* single Ru adatom at a close-packed step of Mo(110): transition-state theory on PBEsol with r2SCAN+rVV10's prefactor (remark: the same calculation in r2SCAN+rVV10 missed its lab check on barriers; the prefactor is assumed, and may be tenfold off) step-down rate per path via exchange with a step-edge atom at 25 °C 0.00015 s⁻¹, step-down rate per path via exchange with a step-edge atom at 100 °C 0.26 s⁻¹, step-down rate per path via exchange with a step-edge atom at 250 °C 1300 s⁻¹, step-down rate per path via exchange with a step-edge atom at 400 °C 140000 s⁻¹
* single Cu adatom at a B-type step on Cu(111) with Ag in every other edge site: transition-state theory on r2SCAN+rVV10 (remark: this method missed its lab check on barriers; the adatom is metastable, as it's lower once it enters or rearranges the surface; the added element's arrangement is assumed; the prefactor is assumed, and may be tenfold off; only a scale, as the barrier is under 3 kT) step-down rate per path via exchange with a step-edge atom at 250 °C 1.9e+11 s⁻¹, step-down rate per path via exchange with a step-edge atom at 400 °C 3.2e+11 s⁻¹
* single Rh adatom at a B-type step on Rh(111) with Ti in every other edge site: transition-state theory on r2SCAN+rVV10 with PBEsol's prefactor (remark: this method missed its lab check on barriers; the adatom is metastable, as it's lower once it enters or rearranges the surface; the slab's magnetism may be an artefact; the added element's arrangement is assumed; the prefactor is assumed, and may be tenfold off; only a scale, as the barrier is under 3 kT) step-down rate per path via exchange with a step-edge atom at 25 °C 1.1e+12 s⁻¹, step-down rate per path via exchange with a step-edge atom at 100 °C 1.2e+12 s⁻¹, step-down rate per path via exchange with a step-edge atom at 250 °C 1.5e+12 s⁻¹, step-down rate per path via exchange with a step-edge atom at 400 °C 1.6e+12 s⁻¹
* single Ru adatom at an A step (square microfacet) of Ru(0001) whose edge carries In in every third site: transition-state theory on r2SCAN+rVV10 with PBEsol's prefactor (remark: this method missed its lab check on barriers; the adatom is metastable, as it's lower once it enters or rearranges the surface; the program warned about an electronic state; the slab's magnetism may be an artefact; the added element's arrangement is assumed; the prefactor is assumed, and may be tenfold off) step-down rate per path via exchange with a step-edge atom at 25 °C 140000 s⁻¹, step-down rate per path via exchange with a step-edge atom at 100 °C 4.2e+06 s⁻¹, step-down rate per path via exchange with a step-edge atom at 250 °C 2.1e+08 s⁻¹, step-down rate per path via exchange with a step-edge atom at 400 °C 1.8e+09 s⁻¹
* single Ru adatom at a triangular-microfacet step edge (B step) on the (111) face of Ir: transition-state theory on PBEsol with r2SCAN+rVV10's prefactor (remark: the same calculation in r2SCAN+rVV10 missed its lab check on barriers; functionals disagree on its spin; the prefactor is assumed, and may be tenfold off) step-down rate per path via exchange with a step-edge atom at 25 °C 370000 s⁻¹, step-down rate per path via exchange with a step-edge atom at 100 °C 8.6e+06 s⁻¹, step-down rate per path via exchange with a step-edge atom at 250 °C 3.1e+08 s⁻¹, step-down rate per path via exchange with a step-edge atom at 400 °C 2.2e+09 s⁻¹
* single Ru adatom at an A step (with a square microfacet) of fcc Co(111): transition-state theory on r2SCAN+rVV10 with RPBE's prefactor (remark: this method missed its lab check on barriers; the prefactor is assumed, and may be tenfold off) step-down rate per path via exchange with a step-edge atom at 25 °C 63000 s⁻¹, step-down rate per path via exchange with a step-edge atom at 100 °C 2e+06 s⁻¹, step-down rate per path via exchange with a step-edge atom at 250 °C 1.1e+08 s⁻¹, step-down rate per path via exchange with a step-edge atom at 400 °C 9.4e+08 s⁻¹
* a single W adatom at a close-packed step of W(110): transition-state theory on RPBE with r2SCAN+rVV10's prefactor (remark: the same calculation in r2SCAN+rVV10 missed its lab check on barriers; the prefactor is assumed, and may be tenfold off) step-down rate per path via exchange with a step-edge atom at 25 °C 1.2e-09 s⁻¹, step-down rate per path via exchange with a step-edge atom at 100 °C 2.1e-05 s⁻¹, step-down rate per path via exchange with a step-edge atom at 250 °C 1.4 s⁻¹, step-down rate per path via exchange with a step-edge atom at 400 °C 690 s⁻¹